Simulation summary

r²SCAN run on tetragonal Ba₄Sm₂Cu₅NbO₁₄ (P4/mbm, tetragonal), (101) face finished: surface energy γ = 1.2 J m-2